DFT-r2SCAN run on Ca₄NiO₆ in No. 167 finished: V/N = 12.0 Å³ per atom